First-principles data

r2SCAN linear response gives MnCoNiAl in F-43m (transition: Curie) a MFA Curie temperature from linear-response J_ij of 1631 K, a linear-response Curie–Weiss temperature Θ_CW of 1466 K, a magnon bandwidth from linear-response theory of 598 meV and a spin-wave stiffness D from linear response of 714 meV Å².

r2SCAN+rVV10 predicts that IrSbP in P21, monoclinic has a formation enthalpy of -0.56 eV per atom.

r²SCAN predicts that ZrPdGe in P-62m, hexagonal has a mass per unit volume of 8.69 g cm⁻³, a formation energy with respect to competing phases of 38 meV/atom, a cohesive energy of the solid of 5.47 eV per atom and a density of states at the Fermi energy of 0.25 per eV per atom.

r2SCAN+rVV10 gives InTaO3 in Pm-3m a calculated band-gap energy of 0.00 eV.

HSE gives Rb2HgF4 in I4/mmm, tetragonal a calculated E_g^dir of 5.21 eV and a mass per unit volume of 5.04 g cm⁻³.

r²SCAN gives YScCu2Ge2 in P-3m1, trigonal a mass per unit volume of 6.35 g cm⁻³, a formation energy with respect to competing phases of 20 meV/atom, a cohesive energy of the solid of 4.67 eV per atom and a density of states at the Fermi energy of 0.29 per eV per atom.

HSE gives PdCl2 in P21/c, monoclinic a calculated E_g^dir of 1.96 eV.

r²SCAN gives CsRb3F3 in Pm-3m a mass per unit volume of 3.63 g cm⁻³, a formation energy with respect to competing phases of 102 meV/atom, a cohesive energy of the solid of 3.15 eV per atom and a density of states at the Fermi energy of 0.10 per eV per atom.

r²SCAN predicts that MgBeSi in Pnma, orthorhombic (no spin) has a mass per unit volume of 2.33 g cm⁻³, a cohesive energy of the solid of 3.38 eV per atom and a density of states at the Fermi energy of 0.13 per eV per atom.

r²SCAN predicts that BeThO3 in Pm-3m, cubic has a high-frequency dielectric constant ε_∞ (r2SCAN) of 5.36.

r²SCAN gives α-Ca2SiO4 in P-3m1, trigonal a mass per unit volume of 3.16 g cm⁻³, a formation energy with respect to competing phases of 130 meV/atom and a cohesive energy of the solid of 6.08 eV per atom. Experimentally, it has a density of 2.957 g/cm³ (α, 1773 K, X-ray powder diffraction).

GGA-PBE gives HfCo3B2 in Cmmm (no spin) a shear modulus of elasticity of 153 GPa and a Young's modulus (Y) of 383 GPa.